Q: What does r2SCAN give for NaYSe2O6 (Pna2_1)?
A: The pressure coefficient of the band gap dE_g/dP is -17.0 meV/GPa, the computed derivative of the band gap with respect to ln V is 0.65 eV, the computed hydrostatic deformation potential of the lowest direct gap (dE/d ln V) is 0.68 eV and the bulk modulus (K) is 38.1 GPa.

Task: estimate the r2SCAN result for LiNaCO3 (P-6).
Answer: pressure coefficient of the band gap dE_g/dP 99.1 meV/GPa, computed derivative of the band gap with respect to ln V -5.09 eV, computed hydrostatic deformation potential of the lowest direct gap (dE/d ln V) -5.45 eV and bulk modulus (K) 51.3 GPa

Q: What does r2SCAN+U give for WTiO4 (Cmmm)?
A: The pressure coefficient of the band gap dE_g/dP is -5.2 meV/GPa, the computed derivative of the band gap with respect to ln V is 1.33 eV, the computed hydrostatic deformation potential of the lowest direct gap (dE/d ln V) is 1.00 eV, the normalized volume derivative of the magnetic moment, (V/M)(dM/dV) is 0.51 and the bulk modulus (K) is 254 GPa.

Task: estimate the r2SCAN+U+rVV10 result for Co5MnO12 (C2/m).
Answer: pressure coefficient of the band gap dE_g/dP -33.2 meV/GPa, computed derivative of the band gap with respect to ln V 1.52 eV, normalized volume derivative of the magnetic moment, (V/M)(dM/dV) 0.20 and bulk modulus (K) 45.8 GPa

Task: estimate the r2SCAN result for RhY2SrO6 (P2_1/c).
Answer: pressure coefficient of the band gap dE_g/dP -4.9 meV/GPa, computed derivative of the band gap with respect to ln V 0.55 eV, computed hydrostatic deformation potential of the lowest direct gap (dE/d ln V) 0.38 eV, normalized volume derivative of the magnetic moment, (V/M)(dM/dV) 0.17 and bulk modulus (K) 113 GPa

Task: estimate the r2SCAN+rVV10 result for GaInSe3 (Cmc2_1).
Answer: pressure coefficient of the band gap dE_g/dP -28.5 meV/GPa, computed derivative of the band gap with respect to ln V 0.88 eV and bulk modulus (K) 30.7 GPa

Q: What does r2SCAN give for Nd2CuS2O14Te2 (P-1) (remark: 4f levels left out; 4f moments left out)?
A: The pressure coefficient of the band gap dE_g/dP is 42.5 meV/GPa, the computed derivative of the band gap with respect to ln V is -2.11 eV, the computed hydrostatic deformation potential of the lowest direct gap (dE/d ln V) is -2.08 eV, the normalized volume derivative of the magnetic moment, (V/M)(dM/dV) is -0.05 and the bulk modulus (K) is 49.7 GPa.

Task: estimate the r2SCAN+U result for NaNiAsO4 (R-3).
Answer: pressure coefficient of the band gap dE_g/dP 28.2 meV/GPa, computed derivative of the band gap with respect to ln V -2.23 eV, computed hydrostatic deformation potential of the lowest direct gap (dE/d ln V) -2.19 eV, normalized volume derivative of the magnetic moment, (V/M)(dM/dV) 0.00 and bulk modulus (K) 79.1 GPa

When GaAgS2 (I-42d) is measured, the bulk modulus is 60 GPa (isothermal, static compression).
Q: What does r2SCAN give for chalcopyrite GaAgS2?
A: The pressure coefficient of the band gap dE_g/dP is 47.3 meV/GPa, the computed derivative of the band gap with respect to ln V is -3.23 eV, the computed hydrostatic deformation potential of the lowest direct gap (dE/d ln V) is -3.23 eV and the bulk modulus (K) is 68.4 GPa.

Q: What does r2SCAN give for RhInF6 (R-3)?
A: The pressure coefficient of the band gap dE_g/dP is 72.2 meV/GPa, the computed derivative of the band gap with respect to ln V is -2.69 eV, the computed hydrostatic deformation potential of the lowest direct gap (dE/d ln V) is -2.69 eV and the bulk modulus (K) is 37.3 GPa.

Task: estimate the r2SCAN+rVV10 result for Ba2CaIn2As4 (C2/m).
Answer: pressure coefficient of the band gap dE_g/dP -13.7 meV/GPa, computed derivative of the band gap with respect to ln V 0.60 eV, computed hydrostatic deformation potential of the lowest direct gap (dE/d ln V) 1.65 eV and bulk modulus (K) 43.5 GPa

Task: estimate the r2SCAN+rVV10 result for La2BaS4 (Cmcm).
Answer: pressure coefficient of the band gap dE_g/dP -42.9 meV/GPa, computed derivative of the band gap with respect to ln V 2.50 eV, computed hydrostatic deformation potential of the lowest direct gap (dE/d ln V) 2.58 eV and bulk modulus (K) 58.2 GPa

Task: estimate the r2SCAN+U result for NaTi8O13 (P1).
Answer: pressure coefficient of the band gap dE_g/dP -28.8 meV/GPa, computed derivative of the band gap with respect to ln V 4.12 eV, computed hydrostatic deformation potential of the lowest direct gap (dE/d ln V) 4.06 eV, normalized volume derivative of the magnetic moment, (V/M)(dM/dV) 0.84 and bulk modulus (K) 143 GPa

Q: What does r2SCAN+U+rVV10 give for Ti2KCl6 (C2/m)?
A: The pressure coefficient of the band gap dE_g/dP is 31.8 meV/GPa, the computed derivative of the band gap with respect to ln V is -0.68 eV, the computed hydrostatic deformation potential of the lowest direct gap (dE/d ln V) is -0.55 eV, the normalized volume derivative of the magnetic moment, (V/M)(dM/dV) is 0.03 and the bulk modulus (K) is 21.3 GPa.

Task: estimate the r2SCAN+rVV10 result for C22H28CoN2O10 (P-1).
Answer: pressure coefficient of the band gap dE_g/dP -92.6 meV/GPa, computed derivative of the band gap with respect to ln V 1.27 eV, computed hydrostatic deformation potential of the lowest direct gap (dE/d ln V) 1.24 eV, normalized volume derivative of the magnetic moment, (V/M)(dM/dV) -0.04 and bulk modulus (K) 13.8 GPa

Q: What does r2SCAN+rVV10 give for IrSF (R3m)?
A: The pressure coefficient of the band gap dE_g/dP is -81.9 meV/GPa, the computed derivative of the band gap with respect to ln V is 3.63 eV, the computed hydrostatic deformation potential of the lowest direct gap (dE/d ln V) is 0.22 eV and the bulk modulus (K) is 44.3 GPa.